{"compound": "Ga vacancy near the interface of Al2O3 on GaN(0001)", "system": "1.6-Å depth in GaN relative to interface 2, (000-1) (N-polar) GaN face adjoining Al2O3, bonded to 4 N atoms", "method": "TASK", "remark": "one site in one model; not converged with the cell's size; the same calculation in HSE06 missed its lab check", "transition level above valence band of GaN (-2/-3) [eV]": 2.09}
{"compound": "Ga dangling bond back-bonded to three N atoms near the SiO2/GaN(1-100) interface", "system": "located in GaN, interface 2 at a distance of 0.7 Å", "method": "TASK", "remark": "one site in one model; the same calculation in HSE06 failed its lab check on Si and SiC", "transition level above valence band of GaN (+1/0) [eV]": 2.43}